Simulation summary

Within PBEsol ΔSCF on r2SCAN+rVV10 geometries, a surface Hf atom (bonded to 3 O and 4 F, and to C of the adsorbate; 2.2 Å below the adsorbate-free surface's top heavy atom) beside intact adsorbed AlEt3 on fluorinated monoclinic HfO2(-111) surface (18.3 F/nm²) (θ = 0.76 nm⁻²) (remark: its lab check passed, but had no case like this; the surface is metastable, as it has a lower form; partly dissociated, with a bond stretched by over 18%; its calibration, in a metal, may not carry over; a bond of the surface opens; less sure, as electrons probably drifted into a level that the hole pulls down; less sure for a transition metal in a compound) is found to have a BE(Hf 4f7/2) relative to E_vac of the surface prior to adsorption (single-line experimental calibration) of 23.83 eV.